{"compound": "ordered Si₀.₅Ge₀.₅", "space_group": "Pm, #6", "system": "neutral missing Si atom (site 4 of 4), 32-atom cell, Ge-rich", "method": "PBE", "formation energy [eV]": 2.8}
{"compound": "β-Sn3N4", "space_group": "P63/m", "system": "(0001) surface, 5.2 Å film", "method": "PBE", "work function [eV]": 5.7}
{"compound": "SnTiSe₄", "space_group": "P2/m, #10", "method": "PBE+D3(BJ)", "formation energy [eV per atom]": -0.7}
{"compound": "InSc₂Y₃N₆", "space_group": "Cm, #8", "method": "TPSS", "hole mass (harmonic mean over directions) [m_e]": 0.399}
{"compound": "CsCl-type HgLa", "space_group": "Pm3̄m, #221", "method": "LDA", "remark": "doubtful: it includes the strain energy of another functional's geometry", "formation energy [eV per atom]": -0.6}
{"compound": "Al₂Ga₂InN₅", "space_group": "Cm, #8", "method": "SevenNet-0 (machine-learned potential)", "shear modulus (Hill average) [GPa]": 87.30, "Young's modulus (Hill average) [GPa]": 224.3, "Poisson's ratio (Hill average)": 0.285, "Vickers hardness (empirical estimate) [GPa]": 13.18}
{"compound": "Hg2ZnTe3", "space_group": "Imm2", "method": "PBE", "volume [Å³ per atom]": 34}
{"compound": "ordered AlAs₀.₇₅P₀.₂₅", "space_group": "P4̄3m, #215", "method": "PBEsol", "remark": "doubtful", "mean electronic relative permittivity": 9.215, "long-wavelength refractive index (mean over directions)": 3.036}
{"compound": "FeSr₂O₃Cl(100) surface", "space_group": "P4/nmm, #129", "system": "5.8 Å film", "method": "PBEsol", "remark": "not the ground state; doubtful", "spin polarisation near the Fermi level [%]": -45.28}
{"compound": "ceria (CeO2)", "space_group": "Fm-3m", "system": "neutral Ce vacancy, 24-atom cell", "method": "PBE", "net spin moment of the cell [μB]": 4, "largest spin moment on one atom [μB]": 0.357}
{"compound": "CoFe", "system": "(110) film, about 10 Å thick, with Pt for the outermost Fe", "method": "PBEsol", "mean distance to the nearest neighbour [Å]": 2.395, "height between the outermost atoms [Å]": 8.314, "distance from a replaced site to the nearest atom of the rest of the film [Å]": 2.441}
{"compound": "NbTiO₄(010) surface", "space_group": "Cmmm, #65", "system": "6.8 Å film", "method": "WC", "work function [eV]": 4.3}
{"compound": "InTeI", "space_group": "P2₁/c, #14", "system": "two-dimensional (2D) nanosheet, 1 layer", "method": "PBE+D3(BJ)", "ionization energy [eV]": 5.7}
{"compound": "Al₃GaAsSb₃(112̄0) surface", "space_group": "R3m, #160", "system": "4.3 Å film", "method": "PBE", "mean distance to the nearest neighbour [Å]": 2.563, "distance between the film's outermost nuclei [Å]": 2.871, "shortest distance between two atoms [Å]": 2.421}
{"compound": "AlInO₃", "space_group": "R32, #155", "method": "PBEsol", "lattice constant a [Å]": 5.189, "lattice constant c [Å]": 13.61}
{"compound": "ordered Cd₀.₄Zn₀.₆S(112̄0) surface", "space_group": "R3m, #160", "system": "7.8 Å film", "method": "PBE+D3(BJ)", "ionization energy [eV]": 6.1}
{"compound": "InAl₃AsBi₃(010) surface", "space_group": "Cm, #8", "system": "11.1 Å film", "method": "r2SCAN+rVV10", "electron affinity [eV]": 4.1}
{"compound": "ordered Hf₀.₅Zr₀.₅N(112̄0) surface", "space_group": "P6̄m2, #187", "system": "9.4 Å film", "method": "vdW-DF-C09", "work function [eV]": 3.3}
{"compound": "ordered Sn₀.₅Ge₀.₂₅Si₀.₂₅(112̄0) surface", "space_group": "R3m, #160", "system": "4.3 Å film, hydrogen-capped", "method": "HSE06", "ionization energy [eV]": 5.3}
{"compound": "delafossite YCuO₂(112̄0) surface", "space_group": "R3̄m, #166", "system": "7.0 Å film", "method": "r2SCAN+rVV10", "electron affinity [eV]": 1.7}
{"compound": "TiHf₅N₆", "space_group": "P3̄m1, #164", "system": "substitutional Ta impurity at the Hf site (site 2 of 3), 1 in 20", "method": "PBE", "lattice constant a [Å]": 3.183, "lattice constant c [Å]": 15.56, "mean distance from the doped site to its 6 nearest neighbours [Å]": 2.240, "change in volume per atom [%]": -0.405}
{"compound": "face-centered cubic iridium", "method": "PBE", "density of states within about 0.2 eV of the Fermi level [states/eV per atom]": 0.973, "mean Fermi velocity [10⁵ m/s]": 7.545}
{"compound": "BiSb3Te6", "space_group": "Pm", "method": "PET-OMat-S+D3(BJ) (machine-learned potential)", "lowest optical phonon at the zone centre (negative if imaginary) [cm⁻¹]": 36.56}
{"compound": "RbAu", "space_group": "Pm-3m", "system": "(110) surface, 11.9 Å film", "method": "PW91", "remark": "doubtful: it includes the strain energy of another functional's geometry", "surface energy [J/m²]": 0.1}